Calculated properties

silver indium iron telluride (AgInFe2Te4) (I-42m), +1.5% equibiaxial strain in (001)
functional: DFT (PBEsol)
strain normal to the (001) plane: -2.168 %

chalcopyrite LiInTe2, +3% equibiaxial strain in (001)
functional: DFT (PBE)
strain normal to the (001) plane: -3.477 %

Zr2NbN3 (Immm)
functional: DFT (PBE)
volume: 11.7 Å³ per atom

Ca2Cr2SiO7 (P-42_1m)
functional: DFT (r2SCAN)
largest spin moment on one atom: 2.750 μB

zirconium sulfide (ZrS2), freestanding sheet, biaxially strained in plane by -0.75%
functional: DFT (LDA)
lowest optical phonon at the zone centre (negative if imaginary): 161.8 cm⁻¹

rock-salt ZrN (Fm-3m)
functional: DFT (PBE)
formation energy: -1.84 eV per atom
measured: formation enthalpy = -365.3 kJ/mol (298.15 K)

MnFeCo3Ni3 (R-3m)
functional: DFT (PBEsol)
volume: 10.7 Å³ per atom

LiRuZn2 (Fm-3m), on the lattice of ScRuZn2
functional: DFT (r2SCAN)
remark: doubtful
density of states within about 0.2 eV of the Fermi level: 0.526 states/eV per atom

AgBO2 (I-42d)
functional: MACE-MPA-0 (machine-learned potential)
bulk modulus: 178 GPa

Pd3In4Sn (P4mm)
functional: PBE+D3(BJ)
formation energy: -0.33 eV per atom

titanium vanadium oxide (TiVO4) (P-42_1m), uniaxial [001] strain of -2%
functional: DFT (PBEsol)
lattice constant a: 4.587 Å
lattice constant c: 5.648 Å
density: 4.550 g/cm³
mean distance to the nearest neighbour: 1.887 Å
shortest distance from V to its first shell of neighbours: 1.866 Å
longest distance from V to its first shell of neighbours: 1.941 Å

novgorodovaite (CaCH2O3Cl), +2% equibiaxial strain in (001)
functional: HSE06@PBE
calculated band gap: 5.34 eV